Calculated properties

Ta(NtBu)(NEt2)3 adsorbed on bare Mo(110), coverage 0.65 per nm², intact by vdW-DF2 => shortest bond from adsorbate Ta to surface Mo 2.80 Å